Crystal; Symmetry; System; Functional; Remark; Result; measured
Cr2CN; P-6m2; +2.4% biaxial strain in the (10-10) plane; rSCAN; -; DOS near EF (about ±0.2 eV) 0.470 states/eV per atom; -
As2CdPb; Aem2, #39; -; PET-OMAD-S (machine-learned potential); -; incompressibility 45 GPa; -
FePRu; Amm2, #38; -; RPBE; doubtful: it includes the strain energy of another functional's geometry; formation enthalpy -0.35 eV/atom; -
Co8NbTa2Ti; R3m, #160; -1.6% uniaxial strain along [0001]; DFT (PBEsol); -; net magnetization 0.10 μB per atom; -
ordered Cd0.5Hg0.5S; P3m1, #156; on the lattice of CdHgSe2; DFT (PBEsol); -; "c44 15.21 GPa; Voigt-Reuss-Hill Poisson ratio ν_VRH 0.254; longitudinal acoustic velocity (polycrystalline average) 3.170 km s⁻¹; shear sound speed (polycrystalline) 1.820 km s⁻¹; elastic Debye temperature θD 196.9 K"; -
monoclinic CoSb2; P21/c; +1% uniaxial strain along [100]; DFT (PBE); -; "DOS near EF (about ±0.4 eV) 0.316 states/eV per atom; strain energy 0.945 meV/atom; uniaxial stress σ (positive in tension) 1.588 GPa"; -
Al7As4P3; C2, #5; -1% biaxial strain in the (001) plane; SevenNet-l3i5 (machine-learned potential); -; "strain energy 1.701 meV/atom; mean in-plane stress σ∥ (positive = tensile) -1.237 GPa"; -
HgN2Si; P3m1, #156; -; MACE-MPA-0 (machine-learned potential); -; average volume per atom 12.5 Å^3/atom; -
BrFe2P; P4mm, #99; no spin; PBE+D3(BJ); -; computed band gap Eg 0.00 eV; -
Ti3SnSe8; -; sheet; SCAN; -; work function φ 5.47 eV; -
MnFe3; P-6m2; -; PET-OMat-S (machine-learned potential); -; average volume per atom 10.2 Å^3/atom; -
AlB2-type B2Nb; P6/mmm, #191; +1.5% uniaxial strain along [1-100], other dimensions held; WC; -; "DOS near EF (about ±0.2 eV) 0.344 states/eV per atom; average band velocity magnitude at EF 8.034 10⁵ m/s"; -
ordered Hf0.5Ti0.5N; P4/mmm, #123; -; DFT (PBE); -; average volume per atom 10.8 Å^3/atom; -
Mg2CdZnO4; Cm; -; MACE-MPA-0 (machine-learned potential); -; formation enthalpy -1.99 eV/atom; -
BaCaTi2O6; P4mm; -1% biaxial strain in the (001) plane; DFT (PBE); -; out-of-plane strain normal to (001) 3.897 %; -
O4TaTi; Cmmm, #65; -; DFT (r2SCAN); -; net magnetization 0.14 μB per atom; -
1T-Te2V; -; -; DFT (LDA); -; "DOS near EF (about ±0.2 eV) 0.895 states/eV per atom; average band velocity magnitude at EF 2.905 10⁵ m/s; max. atomic spin moment ms 0.013 μ_B; DOS spin polarization near EF -0.56 %"; -
CdTe; -; -2% biaxial strain in the (001) plane; PW91; -; computed lowest direct band-gap energy E_dir 0.565 eV; unstrained CdTe (F-43m): band gap = 1.45 eV (298 K)
In2GaAl2As5; R3m; -1% biaxial strain in the (11-20) plane; DFT (PBEsol); -; average volume per atom 24.6 Å^3/atom; -
Hg7SSeTe5; Cm, #8; -; SCAN; -; average volume per atom 32.1 Å^3/atom; -
ordered Hf0.5Zr0.5S2; -; 2D sheet, +0.8% uniaxial strain along a shortest lattice vector; MACE-MPA-0 (machine-learned potential); -; "strain energy 0.564 meV/atom; uniaxial stress (tension positive) 0.576 N/m"; -
Cr3FeS8; R-3, #148; -; DFT (PBEsol); -; formation enthalpy -0.58 eV/atom; -
Nb3TiSe8; C2/m; -; rSCAN; doubtful: it includes the strain energy of another functional's geometry; formation enthalpy -0.89 eV/atom; -
Co2LiNaO4; Pmm2, #25; -; DFT (PBEsol); -; largest Na–ligand distance in the first coordination shell 2.309 Å; -
Bi4Mg3Y2; P-43m, #215; -; MACE-MPA-0 (machine-learned potential); -; "G_Hill 4.44 GPa; E_Hill 12.86 GPa; c11 59.57 GPa; c12 31.98 GPa; c44 1.57 GPa; Voigt-Reuss-Hill Poisson ratio ν_VRH 0.448"; -
CoCuNiPt; Pmmm, #47; -; DFT (PBEsol); -; formation enthalpy 0.01 eV/atom; -
GeSi5W3; Imm2, #44; +0.8% biaxial strain in the (001) plane; WC; doubtful; DOS near EF (about ±0.2 eV) 0.103 states/eV per atom; -
WMoS4; -; sheet, on the lattice of WMoSe4; DFT (PBE); -; lowest q = 0 optical phonon frequency ν_opt (minus sign if imaginary) 132.0 1/cm; -
Pd2Si2Y; I4/mmm, #139; -; DFT (PBE); -; "DOS near EF (about ±0.2 eV) 0.497 states/eV per atom; Drude ħω_p (rms average over x, y and z) 5.331 eV; ab-plane unscreened plasma frequency 4.512 eV; c-axis unscreened plasma energy 6.674 eV; direction-averaged resistivity scaling figure of merit (ρ0λ) 11.40 10⁻¹⁶ Ω m²; basal-plane resistivity scaling figure of merit (ρ0λ) 15.14 10⁻¹⁶ Ω m²"; -
Fe4LiNa3O8; C2/m, #12; -; DFT (r2SCAN); -; max. atomic spin moment ms 4.100 μ_B; -
RbIn2FeF10; Pmma; -; PBE+U; -; "unit-cell parameter a 8.060 Å; b 7.769 Å; unit cell dimension c 6.766 Å"; -
grattarolaite (Fe3O7P); -; -2.4% biaxial strain in the (0001) plane; LDA+U; "not the ground state; doubtful"; CBM effective mass 2.43 m_0; -